aqueous oxidation of the Si-Si bond of SiF3-SiH2BH3⁻ (a cluster model of boron-doped silicon) by HO2⁻, stepwise oxidation mechanism, 3 additional explicit waters, etchant concentration 1 mol/L
functional: ωB97M-V/SMD//B3LYP-D4
remark: this method missed its lab check; continuum solvation is poor at so high a charge
reactant-complex free energy at 25 °C, referenced to the free reactants: 23.1 kJ mol⁻¹
G(adduct intermediate) − G(separated reactants) at 25 °C: -16.0 kJ mol⁻¹
G(TS2) − G(separated reactants) for Si–O bond making, Si–Si and O–O bond breaking and H transfer at 25 °C: 24.7 kJ mol⁻¹
ΔG(separated reactants → product complex) at 25 °C: -574.9 kJ mol⁻¹